{"formula": "a-In-Ga-O (cation ratio In:Ga = 3:1)", "case": "O atom (bonded to 2 In and 1 Ga; 2.58 Å from the defect) at an O vacancy holding two H (charge 0; as two H on metals; the missing O was bonded to 3 In and 1 Ga; nearest metals Ga at 2.1 Å, In at 2.2 Å, In at 2.2 Å, In at 2.3 Å and In at 3.6 Å)", "xc": "r²SCAN", "remark": "not checked against measurements; a learned potential made the glass; with the core hole its sign may differ", "initial-state ΔBE(O 1s) vs. the O mean in the defect-free film [eV]": -0.40, "ΔEB(O 1s, initial state) with respect to the same site in the defect-free cell [eV]": 0.05}
{"formula": "amorphous In-Ga oxide (In:Ga = 1:1)", "case": "O atom (bonded to 2 In and 1 Ga; 3.08 Å from the defect) at an O vacancy holding one H (charge -1; as H on metal; the missing O was bonded to 1 In and 2 Ga; nearest metals Ga at 1.6 Å, Ga at 1.6 Å, In at 2.3 Å, In at 3.4 Å and Ga at 3.6 Å)", "xc": "r²SCAN", "remark": "not checked against measurements; a learned potential made the glass; metals trap two of the electrons, and in HSE06 such forms are almost never as stable as charge +1; without the cell's charged background, about 0.2 eV higher per unit of positive charge; with the core hole its sign may differ", "initial-state ΔBE(O 1s) vs. the O mean in the defect-free film [eV]": -0.20, "ΔEB(O 1s, initial state) with respect to the same site in the defect-free cell [eV]": -0.25}
{"formula": "a-Ga-Zn-O (cation ratio Ga:Zn = 2:1)", "case": "O atom (bonded to 2 Ga and 1 Zn; 3.63 Å from the defect) at interstitial H (charge -1; as a hydroxyl; nearest metals Ga at 2.3 Å, Zn at 2.5 Å, Ga at 2.7 Å, Zn at 2.8 Å and Ga at 2.9 Å)", "xc": "r²SCAN", "remark": "not checked against measurements; a learned potential made the glass; metals trap two of the electrons; without the cell's charged background, about 0.2 eV higher per unit of positive charge; with the core hole its sign may differ", "initial-state ΔBE(O 1s) vs. the O mean in the defect-free film [eV]": -0.37, "ΔEB(O 1s, initial state) with respect to the same site in the defect-free cell [eV]": -0.27}
{"formula": "amorphous 3:1:1 indium-gallium-zinc oxide", "case": "O atom (bonded to 3 In and 1 Zn; 3.88 Å from the defect) at an O vacancy with one H 3.6 Å away (charge -1; as H on metal; the missing O was bonded to 3 In; the metals nearest to the vacant site are Ga at 1.7 Å, In at 1.7 Å, In at 2.3 Å, In at 3.1 Å and In at 3.1 Å)", "xc": "r²SCAN", "remark": "not checked against measurements; a learned potential made the glass; it may ionize in a larger cell; metals trap two of the electrons, and in HSE06 such forms are almost never as stable as charge +1; without the cell's charged background, about 0.2 eV higher per unit of positive charge; with the core hole its sign may differ", "initial-state ΔBE(O 1s) vs. the O mean in the defect-free film [eV]": 0.20, "ΔEB(O 1s, initial state) with respect to the same site in the defect-free cell [eV]": -0.05}
{"formula": "amorphous In-Zn oxide (In:Zn = 5:1)", "case": "O atom (bonded to 4 In; 3.56 Å from the defect) at an O vacancy holding two H (charge +2; as one H on metal and a hydroxyl; the missing O was bonded to 3 In; nearest metals In at 2.0 Å, In at 2.3 Å, In at 2.7 Å, Zn at 2.8 Å and In at 3.5 Å)", "xc": "r²SCAN", "remark": "not checked against measurements; a learned potential made the glass; without the cell's charged background, about 0.2 eV higher per unit of positive charge; with the core hole its sign may differ", "initial-state ΔBE(O 1s) vs. the O mean in the defect-free film [eV]": 0.21, "ΔEB(O 1s, initial state) with respect to the same site in the defect-free cell [eV]": 0.07}
{"formula": "a-In-Ga-O (cation ratio In:Ga = 1:2)", "case": "O atom (bonded to 1 In and 2 Ga; 2.99 Å from the defect) at an O vacancy holding one H (charge -1; as H on metal; the missing O was bonded to 1 In and 2 Ga; nearest metals Ga at 1.7 Å, Ga at 1.9 Å, In at 2.2 Å, In at 3.2 Å and Ga at 3.5 Å)", "xc": "r²SCAN", "remark": "not checked against measurements; a learned potential made the glass; the structure isn't a minimum in HSE06; metals trap two of the electrons, and in HSE06 such forms are almost never as stable as charge +1; without the cell's charged background, about 0.2 eV higher per unit of positive charge; with the core hole its sign may differ", "initial-state ΔBE(O 1s) vs. the O mean in the defect-free film [eV]": -0.55, "ΔEB(O 1s, initial state) with respect to the same site in the defect-free cell [eV]": -0.03}
{"formula": "amorphous In-Zn oxide (In:Zn = 1:2)", "case": "O atom (bonded to 1 In and 2 Zn; to 2 In and 2 Zn without the defect; 3.81 Å from the defect) at an O vacancy holding one H (charge +1; as H on metal; the missing O was bonded to 2 In and 1 Zn; nearest metals Zn at 1.8 Å, In at 2.0 Å, In at 2.3 Å, In at 3.2 Å and Zn at 3.5 Å)", "xc": "r²SCAN", "remark": "not checked against measurements; a learned potential made the glass; without the cell's charged background, about 0.2 eV higher per unit of positive charge; with the core hole its sign may differ", "initial-state ΔBE(O 1s) vs. the O mean in the defect-free film [eV]": -0.09, "ΔEB(O 1s, initial state) with respect to the same site in the defect-free cell [eV]": -0.20}
{"formula": "amorphous In-Zn oxide (In:Zn = 1:5)", "case": "O atom (bonded to 2 In and 2 Zn; 3.83 Å from the defect) at an O vacancy holding one H (charge -1; as H on metal; the missing O was bonded to 4 Zn; nearest metals Zn at 1.7 Å, Zn at 1.8 Å, Zn at 1.9 Å, Zn at 2.1 Å and Zn at 3.2 Å)", "xc": "r²SCAN", "remark": "not checked against measurements; a learned potential made the glass; it may ionize in a larger cell; metals trap two of the electrons, and in HSE06 such forms are almost never as stable as charge +1; without the cell's charged background, about 0.2 eV higher per unit of positive charge; with the core hole its sign may differ", "initial-state ΔBE(O 1s) vs. the O mean in the defect-free film [eV]": 0.40, "ΔEB(O 1s, initial state) with respect to the same site in the defect-free cell [eV]": -0.25}